Calculated properties

1. cubic ordered Mg0.25Zn0.75Se [P-43m], nitrogen substituting for selenium (N_Se), alloy with ordered site occupancies: r2SCAN Q_Bader(N), q = -1 -1.67 e
2. clean AlAs(110) surface, neutral N atom on As's site, surface cell area 1.36 nm²: r2SCAN+rVV10 q_Bader(N), first atomic layer -2.41 e, Bader charge of the N atom in the second atomic layer -2.50 e, Bader charge of the N atom in the third atomic layer -2.47 e, q(N), Bader, 4th atomic layer -2.47 e, net Bader charge on the N atom in the sixth atomic layer -2.46 e